Computed values

a vacancy of O at the 180° domain wall on (010) in polar orthorhombic (Pca21) HfO2, with the tetragonal pattern reversed and the polar layers in register, which is locally Pbca, charge 0, defect at (0.25, 0.75, 0.25) of the non-polar parent's cell, 3-fold O site, one defect per 53 Å² of wall
functional: PBEsol on r²SCAN+rVV10 geometries
remark: not checked against measurements
energy of attraction between the defect and the domain wall (negative if they repel): 0.014 eV
absolute energy difference between the two domains: 0.000 eV

substitutional lanthanum at the Hf site in the 180° polarization domain wall lying on (110) in Pca2_1 Hf0.5Zr0.5O2, with the tetragonal pattern reversed and the polar layers in register, cations ordered in planes that alternate along c, charge -1, defect at (0, 0, 0) of the non-polar parent's cell, one defect per 74 Å² of wall
functional: r²SCAN on r²SCAN+rVV10 geometries
remark: not checked against measurements; the wall slides freely from some places; the wall is held partway through a step, so it depends on the defects' spacing; uncorrected for its images' field, which can attract the wall
energy of attraction between the defect and the domain wall (negative if they repel): 0.114 eV

substitutional yttrium at the Hf site in the 180° polarization domain wall lying on (010) in Pca2_1 Hf0.5Zr0.5O2, with the tetragonal pattern kept and the polar layers in register, cations ordered in planes that alternate along c, at +1% biaxial strain across the polar axis, charge -1, defect at (0, 0, 0) of the non-polar parent's cell, one defect per 53 Å² of wall
functional: LDA on r²SCAN+rVV10 geometries
remark: not checked against measurements; uncorrected for its images' field, which can attract the wall
energy of attraction between the defect and the domain wall (negative if they repel): 0.100 eV
absolute energy difference between the two domains: 0.001 eV

a vacancy of N at the 180° domain wall on (10-10) in wurtzite AlN, the zigzag inversion boundary IDB*, at -2% biaxial strain across the polar axis, charge +1, one defect per 92 Å² of wall
functional: PBEsol on r²SCAN+rVV10 geometries
remark: not checked against measurements; uncorrected for its images' field, which can attract the wall
energy of attraction between the defect and the domain wall (negative if they repel): 0.244 eV
absolute energy difference between the two domains: 0.000 eV

a proton bound to O at the 180° domain wall on (010) in polar orthorhombic (Pca21) HfO2, with the tetragonal pattern reversed and the polar layers in register, which is locally Pbca, charge +1, defect at (0.25, 0.75, 0.25) of the non-polar parent's cell, 3-fold O site, one defect per 53 Å² of wall
functional: HSE06 on r²SCAN+rVV10 geometries
remark: not checked against measurements; uncorrected for its images' field, which can attract the wall
energy of attraction between the defect and the domain wall (negative if they repel): 0.016 eV
absolute energy difference between the two domains: 0.000 eV

substitutional B on the Al site at the 180° domain wall lying in the (10-10) plane of wurtzite AlN, zigzag wall with the IDB* structure, biaxial strain ⊥ c = -2%, q = 0, wall area 92 Å²/defect
functional: r²SCAN+rVV10
remark: not checked against measurements
energy of attraction between the defect and the domain wall (negative if they repel): 0.234 eV
absolute energy difference between the two domains: 0.000 eV

Sr_Hf–V_O complex at the 180° (010) domain wall in orthorhombic Pca2_1 HfO2, for a complex in the 0 charge state at (0, 0, 0) and (0.25, -0.25, 0.25) of the nonpolar parent cell, 3-fold oxygen site, one complex per 53 Å² of Pbca-like wall, tetragonal distortion inverted, polar layers in registry
functional: HSE06 on r²SCAN+rVV10 geometries
remark: not checked against measurements
energy of attraction between the defect and the domain wall (negative if they repel): 0.114 eV
absolute energy difference between the two domains: 0.001 eV

substitutional yttrium at the Zr site in the 180° polarization domain wall lying on (100) in Pca2_1 ZrO2, DW type: tetragonal pattern conserved with no polar-layer offset, charge: -1, defect position in nonpolar parent cell: (0, 0, 0), DW area per defect: 51 Å²
functional: LDA on r²SCAN+rVV10 geometries
remark: not checked against measurements; the fixed cell favours places midway through a step; uncorrected for its images' field, which can attract the wall
energy of attraction between the defect and the domain wall (negative if they repel): 0.052 eV

substitutional Nd on the Al site at the 180° domain wall lying in the (11-20) plane of wurtzite AlN, armchair-type inversion boundary, defect charge 0, wall area per defect 107 Å²
functional: HSE06 on r²SCAN+rVV10 geometries
remark: not checked against measurements
energy of attraction between the defect and the domain wall (negative if they repel): 0.042 eV
absolute energy difference between the two domains: 0.000 eV

Zr_Ti defect at a head-to-tail 90° (101) domain wall in tetragonal PbTiO3, q = 0, defect site (0.5, 0.5, 0.5) in the nonpolar parent cell, 89 Å² of wall per defect
functional: LDA on r²SCAN+rVV10 geometries
remark: not checked against measurements
energy of attraction between the defect and the domain wall (negative if they repel): 0.138 eV
absolute energy difference between the two domains: 0.007 eV

substitutional O on the N site at the 180° domain wall lying in the (21-30) plane of wurtzite AlN, IDB* wall with kinks 2½ cells apart that move as it steps, under +4% biaxial strain transverse to the polar axis, one defect of charge +1 per 83 Å² of wall
functional: r²SCAN on r²SCAN+rVV10 geometries
remark: not checked against measurements; uncorrected for its images' field, which can attract the wall
energy of attraction between the defect and the domain wall (negative if they repel): 0.101 eV
absolute energy difference between the two domains: 0.000 eV

K replacing Ba at the 180° (100) DW in tetragonal-phase BaTiO3, a and b fixed to the SrTiO3 lattice, q = -1, defect site (0, 0, 0) in the paraelectric reference cell, 65 Å² of wall per defect
functional: r²SCAN+rVV10
remark: not checked against measurements; uncorrected for its images' field, which can attract the wall
energy of attraction between the defect and the domain wall (negative if they repel): 0.000 eV
absolute energy difference between the two domains: 0.000 eV